{"compound": "Pb2CdSeTe2", "space_group": "C2/m", "system": "neutral Pb vacancy (next to 1 Se and 5 Te), 36-atom cell, from the pure elements", "method": "DFT-LDA", "remark": "doubtful", "defect formation energy [eV]": 1.58}